{"compound": "monoclinic ordered In₀.₁₂₅Al₀.₈₇₅N", "space_group": "Cm", "system": "Pd replacing Al (Pd_Al), atomically ordered alloy, substitution at the 2a Wyckoff site, 4 neighbouring N atoms, average site–N distance 1.91 Å, atoms exchanged with the pure elements", "method": "r2SCAN with HSE06 band edges", "remark": "not checked against measurements", "E_form (EF at midgap) [eV]": 7.04, "q minimizing the formation energy E_f(q) at EF = Eg/2 above the VBM [e]": 0.00}
{"compound": "tetragonal ordered In₀.₅Al₀.₅P", "space_group": "P4̄m2", "system": "Ir replacing In (Ir_In), Δμi = 0 for all elements, relative to the elemental phases", "method": "rev-vdW-DF2 with HSE06 band edges", "remark": "not checked against measurements", "E_form (EF at midgap) [eV]": 1.62, "q minimizing the formation energy E_f(q) at EF = Eg/2 above the VBM [e]": 0.00}
{"compound": "tetragonal ordered Ga₀.₅Al₀.₅Sb", "space_group": "P4̄m2", "system": "Co replacing Al (Co_Al), chemically ordered alloy, elemental reservoirs (Δμi = 0 for all species)", "method": "DFT-HSE06", "remark": "a hybrid suits this metal reservoir poorly; not checked against measurements", "E_form (EF at midgap) [eV]": 0.73, "q minimizing the formation energy E_f(q) at EF = Eg/2 above the VBM [e]": -1, "formation energy in the 0 charge state with the Fermi level at the valence band maximum [eV]": 1.18, "formation energy in the -1 charge state with the Fermi level at the valence band maximum [eV]": 1.27}
{"compound": "cubic O₃SrTi", "space_group": "Pm3̄m", "system": "Li in an interstitial position (Liᵢ), Δμi = 0 for all elements, relative to the elemental phases", "method": "DFT-HSE06", "remark": "a lower state may be missing; not checked against measurements", "E_form (EF at midgap) [eV]": -0.76, "q minimizing the formation energy E_f(q) at EF = Eg/2 above the VBM [e]": 1, "formation energy in the +1 charge state with the Fermi level at the valence band maximum [eV]": -2.42}